DFT results

K4(O2)6Br [Im-3] was studied in DFT-r2SCAN, where its magnetic moment equals 0.06 μB/atom.

Within DFT-r2SCAN, Ca2AlOsO6 [P21/c] is found to have a magnetic moment of 0.00 μB/atom.

Fe2Ni [Immm] was studied in DFT-r2SCAN, where its magnetic moment equals 2.17 μB/atom.

WFeCo2 [Fm-3m] was studied in DFT-r2SCAN, where its magnetic moment equals 1.58 μB/atom.

ZrTiSn [Pnma] was studied in DFT-r2SCAN, where its magnetic moment equals 0.38 μB/atom.

CsNiBr4 [C2/m] was studied in r2SCAN+U+rVV10, where its magnetic moment equals 0.00 μB/atom.

Na4CoTeO6 [P2/c] was studied in r2SCAN+U, where its magnetic moment equals 0.25 μB/atom.

RbMn3AlO8 [Cm] was studied in r2SCAN+U, where its magnetic moment equals 0.00 μB/atom.

In4Ti3Br12 [Cm] was studied in r2SCAN+U+rVV10, where its magnetic moment equals 0.00 μB/atom.

Within DFT-r2SCAN, Zr2TaAl2 [P4/mbm] is found to have a magnetic moment of 0.00 μB/atom.

Within r2SCAN+U, Nb3MoO8 [Cm] is found to have a magnetic moment of 0.00 μB/atom.

RbFeUS3 [Cmcm] was studied in DFT-r2SCAN, where its magnetic moment equals 0.17 μB/atom.